Simulation summary

When P42/nmc tetragonal ZrO2, Gd on 12.5% of cation sites, compensating O vacancies on 3.12% of O sites (in-plane cell vectors of the polar phase's (001) plane scaled by -2% biaxial strain, own orientation of lowest energy, one special quasi-random Zr28Gd4O62 cell) is calculated with HSE06 on r2SCAN+rVV10 geometries (remark: the same calculation in r2SCAN+rVV10 missed its lab check), the total energy referenced to the monoclinic film is -18.5 meV per formula unit. We ran HSE06 on r2SCAN+rVV10 geometries on antipolar orthorhombic (Pbca) Hf0.5Zr0.5O2 with Al on 12.5% of the cation sites and compensating vacancies on 3.12% of the O sites (clamped to the polar phase's (111) plane at +2% biaxial strain, in its own lowest orientation, one quasi-random Hf14Zr14Al4O62 cell) (remark: not checked against measurements) and found that its total energy referenced to the monoclinic film is 37.9 meV per formula unit.